Simulation summary

TlSc3N2 [P63/mmc], temperature: 300, mass of: Tl, mass: 27.0 by Boltzmann equation in the hybrid HSE06, with Tl's mass set to 27 → mean relative phonon linewidth at 300 K (BTE, HSE06, one element's mass changed) 0.64 %, κ<sub>C</sub>/(κ<sub>P</sub> + κ<sub>C</sub>) at T = 300 K (phonon BTE, HSE06, mass substitution on one element) 0.95 %, four-phonon scattering fraction for heat-carrying phonons at 300 K (BTE, HSE06, one element's mass changed) 5.9 %, median mean free path for heat conduction at 300 K from the phonon Boltzmann equation with HSE06 and a modified mass for one element 31.2 nm
LiMnVO4 [P4122], temperature: 300, grain: 50, mass of: Li, mass: 1.0 by Boltzmann equation in the hybrid HSE06, with Li's mass set to 1 → mean relative phonon linewidth at 300 K (BTE, HSE06, one element's mass changed) 5.15 %, κ<sub>C</sub>/(κ<sub>P</sub> + κ<sub>C</sub>) at T = 300 K (phonon BTE, HSE06, mass substitution on one element) 21.59 %, four-phonon scattering fraction for heat-carrying phonons at 300 K (BTE, HSE06, one element's mass changed) 11.4 %, median mean free path for heat conduction at 300 K from the phonon Boltzmann equation with HSE06 and a modified mass for one element 23.8 nm
MgNi4O8 [R-3m], temperature: 300, mass of: Mg, mass: 58.7 by Boltzmann equation in the hybrid HSE06, with Mg's mass set to 58.7 → mean relative phonon linewidth at 300 K (BTE, HSE06, one element's mass changed) 0.80 %, κ<sub>C</sub>/(κ<sub>P</sub> + κ<sub>C</sub>) at T = 300 K (phonon BTE, HSE06, mass substitution on one element) 1.56 %, four-phonon scattering fraction for heat-carrying phonons at 300 K (BTE, HSE06, one element's mass changed) 3.8 %, median mean free path for heat conduction at 300 K from the phonon Boltzmann equation with HSE06 and a modified mass for one element 67.9 nm
Cr<sub>2</sub>BaO<sub>4</sub> [Pmmn], temperature: 300, mass of: Ba, mass: 40.0 by Boltzmann equation in the hybrid HSE06, with Ba's mass set to 40 → mean relative phonon linewidth at 300 K (BTE, HSE06, one element's mass changed) 0.81 %, κ<sub>C</sub>/(κ<sub>P</sub> + κ<sub>C</sub>) at T = 300 K (phonon BTE, HSE06, mass substitution on one element) 2.84 %, four-phonon scattering fraction for heat-carrying phonons at 300 K (BTE, HSE06, one element's mass changed) 2.7 %, median mean free path for heat conduction at 300 K from the phonon Boltzmann equation with HSE06 and a modified mass for one element 59.0 nm
Y<sub>3</sub>Gd<sub>5</sub>O<sub>12</sub> [I2<sub>1</sub>2<sub>1</sub>2<sub>1</sub>], temperature: 300, mass of: Y, mass: 157.2 by Boltzmann equation in the hybrid HSE06, with Y's mass set to 157.2 → mean relative phonon linewidth at 300 K (BTE, HSE06, one element's mass changed) 1.54 %, κ<sub>C</sub>/(κ<sub>P</sub> + κ<sub>C</sub>) at T = 300 K (phonon BTE, HSE06, mass substitution on one element) 7.22 %, four-phonon scattering fraction for heat-carrying phonons at 300 K (BTE, HSE06, one element's mass changed) 2.4 %, median mean free path for heat conduction at 300 K from the phonon Boltzmann equation with HSE06 and a modified mass for one element 132.7 nm